[r2SCAN meta-GGA] Cu₂NiSc₃ (space group Cmmm, orthorhombic), -1.5% biaxial strain in the (001) plane (remark: without LO-TO splitting): ω_max(Γ) = 250 cm-1
[DFT (PBEsol)] Au₃RhV₄ (space group I4/mmm, tetragonal) (remark: without LO-TO splitting): ω_max(Γ) = 256 cm-1
[DFT (PBEsol)] V6PtZn (space group Pm-3) (remark: without LO-TO splitting): ω_max(Γ) = 289 cm-1
[r2SCAN meta-GGA] Ba₄PI₄Br (space group C2/m, monoclinic), -1.6% biaxial strain in the (100) plane (remark: without LO-TO splitting): ω_max(Γ) = 202 cm-1
[PBEsol+D4] bromine monochloride (space group Cmcm, orthorhombic), +0.5% biaxial strain in the (100) plane (remark: doubtful: it relaxed to a cell whose proportions differ from the given one's by over 8%; without LO-TO splitting): ω_max(Γ) = 283 cm-1
[HSE06 hybrid DFT] InTaZr₂ (space group P4/mmm, tetragonal) (remark: without LO-TO splitting): ω_max(Γ) = 191 cm-1
[DFT (PBEsol)] Ag₃RbTe₂ (space group P-3m1, trigonal), +1.6% biaxial strain in the (0001) plane, other dimensions held (remark: without LO-TO splitting): ω_max(Γ) = 226 cm-1
[DFT (PBEsol)] Mg₃CaSe₄ (space group Cm, monoclinic), at 3 GPa (remark: without LO-TO splitting): ω_max(Γ) = 328 cm-1